Computed values

triclinic Ag₂MgSiTe₃S (P1)
functional: HSE06
computed E<sub>g</sub>: 2.01 eV

WMoRu5Ag (Amm2), +1.6% biaxial strain in the (001) plane
functional: r2SCAN
volume: 14.7 Å³/atom

WV<sub>2</sub>Ti (Immm)
functional: PBEsol
S-wave velocity of the polycrystalline material: 2.677 km/s
θ<sub>D</sub> from elastic constants: 367.5 K

Ni<sub>2</sub>IrTa (P4/mmm)
functional: AM05
volume: 12.9 Å³/atom

CuLi<sub>7</sub> (Cmmm), on the lattice of Ag7Cu
functional: PET-MAD-S 1.6 (machine-learned potential)
bulk modulus: 21 GPa

SrHOF (P63mc)
functional: mBEEF
remark: doubtful: it includes the strain energy of another functional's geometry
E<sub>form</sub>: -2.78 eV/atom

Bi<sub>2</sub>FeY<sub>6</sub> (P-62m), on the lattice of Y6FeSb2
functional: PBEsol+DMFT
largest long-lived d-shell local moment in the paramagnetic state: 0.422 Bohr magnetons
largest instantaneous d-electron local moment: 1.905 Bohr magnetons
ratio of the quasiparticle effective mass to the band mass: 1.106

C<sub>8</sub>H<sub>6</sub>N<sub>2</sub>O<sub>2</sub>Te<sub>4</sub> (P-1), +3% biaxial strain in the (010) plane
functional: r2SCAN+D3(BJ)
maximum first-shell Te–neighbour separation r<sub>max</sub>: 2.093 Å
out-of-plane strain normal to (010): -2.157 %

Cu2RhAl3 (P4/mmm), on the lattice of Ru2RhAl3
functional: BEEF-vdW
N(E) within ~0.2 eV of E<sub>F</sub>: 0.345 states/eV per atom

C<sub>10</sub>H<sub>8</sub>Br<sub>2</sub>Cl<sub>2</sub>N<sub>2</sub>Pd (P-1), at 0.5 GPa
functional: HSE06+D3(BJ)
min. optical phonon freq. at Γ (imag. as negative): 44.38 cm⁻¹

GaCuAu<sub>2</sub> (P4/mmm)
functional: WC
remark: without LO-TO splitting
highest-frequency Γ mode without LO–TO splitting: 188 cm⁻¹

PtRu<sub>5</sub>Nb<sub>4</sub> (C2/m)
functional: PBEsol
bulk modulus: 263 GPa